Hf3Nb3C4 (No. 156), at 12 GPa | r²SCAN | relative volume change -5.625 %
ordered PdGe0.5Si0.5 (No. 26) | GGA-PBE | D(E) averaged from about 0.2 eV below to about 0.2 eV above E_F 0.254 states/eV per atom
Zn2GeSiN4 (No. 7), +1.5% biaxial strain in the (001) plane | GGA-PBEsol | a-axis lattice constant 5.186 angstrom | length of lattice vector b 5.422 angstrom | c-axis lattice parameter 8.121 angstrom | ρ_calc 5.424 g/cm^3 | mean NN distance 1.840 angstrom | distance from germanium to the closest atom in its first coordination shell 1.856 angstrom
SnGe3Se4 (Pm), +1.5% biaxial strain in the (001) plane | HSE06@PBE (remark: doubtful: the step to a band edge, which was taken from another method's bands, may not hold here) | calculated VBM–CBM gap 1.22 eV
BiSbSeTe2 (No. 6) | PBE+D3(BJ) | a-axis lattice constant 7.333 angstrom | length of lattice vector b 4.245 angstrom | c-axis lattice parameter 10.20 angstrom | ρ_calc 7.136 g/cm^3 | mean NN distance 2.963 angstrom | interaxial angle β in the conventional cell 102.9 deg
InGaAlP3 (No. 8), -4.5% uniaxial strain along [010], other dimensions held | GGA-PBE | electron effective mass m* 0.34 mₑ
TiNiCu (No. 107) | GGA-PBE | calculated VBM–CBM gap 0.00 eV
PtAu7 (No. 225) | EAM (force field) | bulk elastic modulus 167 GPa
PbSnHfTiO6 (No. 216) | vdW-DF2 | calculated VBM–CBM gap 2.24 eV
KBaI3 (No. 62) | GGA-PBE | reciprocal of the direction-averaged inverse hole effective mass 1.122 mₑ | total energy with respect to the P4/mbm structure -57.98 meV/atom
B2NP (No. 38) | rVV10 | heat of formation -0.26 eV atom⁻¹
TaSF2 (P4/mmm), +2% biaxial strain in the (001) plane, other dimensions held | GGA-PBEsol (remark: doubtful) | strain energy per atom 12.51 meV/atom